{"compound": "Ba₄Pd₃PtTe₄", "space_group": "C2, monoclinic", "method": "PBEsol", "highest zone-centre vibration of the computed cell [cm⁻¹]": 173.4, "energy of mixing from BaPdTe and BaPtTe in the I41md structure [meV/atom]": 0.634}